C16 Al₂Cu(101) slab, 7.6 Å thick film
functional: WC
workfunction: 4.50 eV

HfNbAlC in No. 164, gallium substituting for aluminum (Ga(Al)), on 1 of 8 sublattice sites
functional: DFT (PBE)
unit-cell edge length a: 3.202 angstrom
cell parameter along the c axis: 14.11 angstrom
mean distance between the dopant and its 12 nearest neighbours: 3.069 angstrom
lattice volume change on a per-atom basis: -0.121 %

NaZnAs(100) slab in No. 129, 8.2 Å thick film
functional: DFT (PBEsol)
mean distance to the closest neighbouring atom: 2.644 angstrom
vertical distance between the film's topmost and bottommost nuclei: 6.214 angstrom
min. internuclear distance: 2.405 angstrom

TiNbB₄ in No. 71
functional: SevenNet-0 (machine-learned potential)
cell volume per atom: 9.0 Å^3/atom

PdNiSi₂ in No. 31
functional: PET-OMat-S (machine-learned potential)
bulk elastic modulus: 150 GPa

B₃N₂As in No. 8, beryllium substituting for boron (Be(B)) (3-fold site), on 1 of 18 sublattice sites
functional: DFT (PBE)
calculated largest energy gap near the Fermi level: 0.563 eV
calculated gap between the highest occupied and lowest unoccupied levels: 0.000 eV

post-perovskite CaIrO₃, neutral oxygen vacancy (V(O)) (5-fold site), 30-atom supercell, elemental reference states
functional: MACE-MPA-0 (machine-learned potential)
E_form: 3.48 eV

GaAlNAs in P3m1, neutral Al-on-Ga antisite (4-fold site), 32-atom cell, from the pure elements
functional: PET-MAD-S 1.6 (machine-learned potential)
E_form: -1.54 eV